Computed values

cubic TaWCr4 (F-43m, cubic), neutral chromium monovacancy (VCr), simulation box of 24 atoms by DFT (r2SCAN) -> average outward movement of the atoms coordinating the defect site -0.092 Å, maximum atomic displacement in the host lattice 0.098 Å
PuCoC2 (Amm2), (010) surface, 9.0 Å film by rVV10 (remark: doubtful) -> E_surf 2.29 J/m2
monoclinic AgCuNiSn (P21/m, monoclinic), (0 1 0)-oriented surface, t_film = 4.3 Å by DFT (r2SCAN) -> mean nearest-neighbor separation 2.554 Å, distance between the top and bottom atomic planes of the slab 2.748 Å, smallest interatomic separation 2.522 Å
monoclinic AlGa3Sb4O16 (C2, monoclinic) by DFT (PBEsol) -> E_f -1.82 eV per atom
tetragonal Al2SiS (I-42d, tetragonal) by DFT (LDA) -> CBM effective mass 0.32 m_0
trigonal TlCrVI6 (P312, trigonal), (11-20)-oriented surface, t_film = 3.5 Å by DFT (PBEsol) (remark: doubtful: a label or description may not fit the structure that was computed) -> EA 4.49 eV
CdHg2Zn3Te6 (Cm), neutral Cd-on-Hg antisite (site 2 of 2), 36-atom cell, from the pure elements by DFT (PBEsol) -> defect formation energy -0.48 eV
triclinic MgGa2SeSTe2 (P1, triclinic) by DFT (r2SCAN) -> CBM effective mass 0.22 m_0
cubic Sc2O3 (Ia-3), Sr substituting for Sc (site 1 of 2), 1 in 16 by hybrid DFT (HSE06) -> energy of substitution 6.41 eV
orthorhombic TiNbWRu (Pmmm, orthorhombic), neutral ruthenium monovacancy (VRu), simulation box of 32 atoms by DFT (PBEsol) -> DOS near E_F (about ±0.4 eV) 0.720 states/eV per atom
monoclinic La3LuCo2Sn5 (Cm, monoclinic) by HSEsol -> theoretical energy band gap 0.00 eV
CeCuOTe (P4/nmm), (100) surface, 8.1 Å film by TASK -> EA 1.67 eV
pilsenite (Bi4Te3) (R-3m, rhombohedral), (11-20)-oriented surface, t_film = 6.7 Å by DFT (r2SCAN) (remark: doubtful: it includes the strain energy of another functional's geometry) -> E_surf 0.44 J/m2
Ni2In3 (P-3m1), Cr substituting for Ni, 1 in 12 by DFT (r2SCAN) -> DOS near E_F (about ±0.4 eV) 0.340 states/eV per atom, spin polarization near the Fermi level -1.33 %, total spin magnetic moment of the cell 3.974 μ_B, largest local spin magnetic moment μ_spin 3.684 μ_B
Cs2SnHg2Te4 (C2/m) by hybrid DFT (HSE06) -> lattice parameter a 17.40 Å, b 4.737 Å, c lattice constant 8.947 Å, mass density 6.155 g/cc, mean nearest-neighbor separation 3.100 Å, angle β between the conventional lattice vectors a and c 108.5 deg
ScNi2AsO6 (R3), Cd substituting for Sc, 1 in 4 by DFT (r2SCAN) -> energy of substitution 7.30 eV
Cr3Si-type Ti3Pt, gold atom occupying a platinum lattice site (AuPt), 1-in-8 replacement by r2SCAN-L (remark: doubtful: it includes the strain energy of another functional's geometry) -> energy of substitution 1.21 eV
tetragonal NiCu3 (P4/mmm, tetragonal), neutral nickel monovacancy (VNi), simulation box of 32 atoms by r2SCAN+rVV10 (remark: doubtful: the cells may be in different spin or electronic states, so their differences needn't come from the stated change) -> DOS near E_F (about ±0.4 eV) 0.584 states/eV per atom
tetragonal Zr4Ag (I4/m, tetragonal), (1 1 0)-oriented surface, t_film = 5.0 Å by DFT (PBEsol) -> E_surf 2.16 J/m2
monoclinic Sn3Ge2 (C2, monoclinic), neutral tin monovacancy (VSn) (site 6 of 6), 30-atom supercell, Ge-rich conditions by mBEEF (remark: doubtful: it includes the strain energy of another functional's geometry) -> defect formation energy 2.41 eV
monoclinic Y2RhSi2 (C2/m, monoclinic), (0 1 0)-oriented surface, t_film = 4.2 Å by DFT (r2SCAN) -> mean nearest-neighbor separation 2.540 Å, distance between the top and bottom atomic planes of the slab 2.300 Å, smallest interatomic separation 2.331 Å
hexagonal Zr4AsN2S (P-6m2, hexagonal), neutral zirconium monovacancy (VZr) (site 1 of 2), simulation box of 32 atoms by hybrid DFT (HSE06) -> DOS near E_F (about ±0.4 eV) 0.232 states/eV per atom
PtAl4Si (R-3m) by DFT (r2SCAN) -> DOS near E_F (about ±0.4 eV) 0.310 states/eV per atom
orthorhombic CaSn2O3 (Pnma, orthorhombic), nitrogen atom occupying an oxygen lattice site (NO) (site 2 of 2), dopant: N, 8.33% by DD-r2SCANH (remark: doubtful) -> theoretical widest DOS gap near the Fermi level E_F 1.344 eV